According to r²SCAN+rVV10, a surface Ta atom (bonded to 10 Ta, and to Si of the adsorbate; 0.1 Å above the adsorbate-free surface's top heavy atom) beside the adsorbed product of the step SiH3* → SiH2* + H* (earlier: SiH4 dissociates at its bond to H) on pristine Ta(110) (coverage 0.81 per nm²) (remark: the product may have lower forms) has a smallest bonded Ta–Ta distance of 2.81 Å, an upper end of the Ta–Ta bond-length range of 3.33 Å and a Ta–Si bond length to the adsorbate of 2.76 Å.